Simulation summary

Within ωB97M-V//PBE0-D3(BJ), the gas-phase reaction BCl(NH2)2 → B(NH2)2 + Cl (remark: not checked against measurements) is found to have a bond dissociation enthalpy at 298 K of 526.2 kJ/mol, a Gibbs energy of reaction at 298 K and 1 bar of 485 kJ/mol, a Gibbs energy of reaction at 500 K and 1 bar of 457 kJ/mol and a Gibbs energy of reaction at 700 K and 1 bar of 429 kJ/mol.

Within r2SCAN-D4//PBE0-D3(BJ), the gas-phase reaction ZnHCl → ZnH + Cl is found to have a bond dissociation enthalpy at 298 K of 452.1 kJ/mol.

Within ωB97M(2)//PBE0-D3(BJ), the gas-phase reaction ZrCl3(SMe) → ZrCl3 + SMe (remark: not checked against measurements) is found to have a bond dissociation enthalpy at 298 K of 346.4 kJ/mol.

Within ωB97M(2)//PBE0-D3(BJ), the gas-phase reaction InH2(NMe2) → InH2 + NMe2 (remark: not checked against measurements) is found to have a bond dissociation enthalpy at 298 K of 276.0 kJ/mol.

Within r2SCAN-D4//PBE0-D3(BJ), the gas-phase reaction BBr → B + Br (remark: not checked against measurements) is found to have a bond dissociation enthalpy at 298 K of 430.1 kJ/mol.

the gas-phase reaction AuMe(NH3) → AuMe + NH3 was studied in CCSD(T)//PBE0-D3(BJ), where its bond dissociation enthalpy at 298 K equals 118.5 kJ/mol.

Within ωB97M-V//PBE0-D3(BJ), the gas-phase reaction Rh(hfac)(chd) → Rh(hfac) + chd (chd: 1,3-cyclohexadiene, hfac: hexafluoroacetylacetonato) (remark: not checked against measurements; unsure, as CCSD(T) disagrees; a ground state's spin is unsure) is found to have a bond dissociation enthalpy at 298 K of 292.3 kJ/mol, a Gibbs energy of reaction at 298 K and 1 bar of 229 kJ/mol, a Gibbs energy of reaction at 500 K and 1 bar of 184 kJ/mol and a Gibbs energy of reaction at 700 K and 1 bar of 139 kJ/mol.

the gas-phase reaction W(NtBu)2Me2 → W(NtBu)2Me + Me was studied in ωB97M(2)//PBE0-D3(BJ), where its bond dissociation enthalpy at 298 K equals 334.7 kJ/mol.

Within ωB97M(2)//PBE0-D3(BJ), the gas-phase reaction NbF4(NH2) → NbF4 + NH2 (remark: not checked against measurements) is found to have a bond dissociation enthalpy at 298 K of 350.3 kJ/mol.

the gas-phase reaction AlMe2(iPr-amd) → AlMe2 + iPr-amd (iPr-amd: N,N'-diisopropylacetamidinato) was studied in CCSD(T)//PBE0-D3(BJ) (remark: not checked against measurements), where its bond dissociation enthalpy at 298 K equals 511.0 kJ/mol.

the gas-phase reaction HfF2 → HfF + F was studied in ωB97M(2)//PBE0-D3(BJ) (remark: not checked against measurements; spin-orbit coupling is treated only roughly), where its bond dissociation enthalpy at 298 K equals 656.1 kJ/mol.

the gas-phase reaction Bi(NCO)3 → Bi(NCO)2 + NCO was studied in r2SCAN-D4//PBE0-D3(BJ) (remark: not checked against measurements), where its bond dissociation enthalpy at 298 K equals 287.4 kJ/mol.

Within PBE0-D3(BJ), the gas-phase reaction AsH → As + H is found to have a bond dissociation enthalpy at 298 K of 269.6 kJ/mol and a reaction entropy at 298 K and 1 bar of 81 J/(mol K).

the gas-phase reaction Li(tfac) → Li + tfac (tfac: trifluoroacetylacetonato) was studied in r2SCAN-D4//PBE0-D3(BJ) (remark: not checked against measurements), where its bond dissociation enthalpy at 298 K equals 491.5 kJ/mol.

Within CCSD(T)//PBE0-D3(BJ), the gas-phase reaction GaF2Cl → GaF2 + Cl (remark: not checked against measurements) is found to have a bond dissociation enthalpy at 298 K of 403.7 kJ/mol.

the gas-phase reaction ReCl(CO)5 → ReCl(CO)4 + CO was studied in CCSD(T)//PBE0-D3(BJ) (remark: not checked against measurements), where its bond dissociation enthalpy at 298 K equals 119.3 kJ/mol.

the gas-phase reaction Si(iPr)(NMe2)3 → Si(NMe2)3 + iPr was studied in r2SCAN-D4//PBE0-D3(BJ), where its bond dissociation enthalpy at 298 K equals 311.3 kJ/mol.

Within ωB97M(2)//PBE0-D3(BJ), the gas-phase reaction CrCl2 → CrCl + Cl is found to have a bond dissociation enthalpy at 298 K of 380.6 kJ/mol.

Within ωB97M(2)//PBE0-D3(BJ), the gas-phase reaction W(CO)5(OH2) → W(CO)4(OH2) + CO (remark: this method missed its lab check) is found to have a bond dissociation enthalpy at 298 K of 161.9 kJ/mol.

Within ωB97M(2)//PBE0-D3(BJ), the gas-phase reaction Si(tBu)4 → Si(tBu)3 + tBu is found to have a bond dissociation enthalpy at 298 K of 299.6 kJ/mol.

the gas-phase reaction SiF3(NEt2) → SiF3 + NEt2 was studied in PBE0-D3(BJ) (remark: not checked against measurements), where its bond dissociation enthalpy at 298 K equals 416.5 kJ/mol and its reaction entropy at 298 K and 1 bar equals 180 J/(mol K).

Within CCSD(T)//PBE0-D3(BJ), the gas-phase reaction ScCl3 → ScCl2 + Cl (remark: not checked against measurements) is found to have a bond dissociation enthalpy at 298 K of 499.2 kJ/mol.

Within r2SCAN-D4//PBE0-D3(BJ), the gas-phase reaction SiF3(NMe2) → SiF2(NMe2) + F is found to have a bond dissociation enthalpy at 298 K of 658.3 kJ/mol.

the gas-phase reaction PtBr3 → PtBr2 + Br was studied in ωB97M-V//PBE0-D3(BJ) (remark: not checked against measurements; spin-orbit coupling is treated only roughly), where its bond dissociation enthalpy at 298 K equals 134.6 kJ/mol, its Gibbs energy of reaction at 298 K and 1 bar equals 106 kJ/mol, its Gibbs energy of reaction at 500 K and 1 bar equals 85 kJ/mol and its Gibbs energy of reaction at 700 K and 1 bar equals 64 kJ/mol.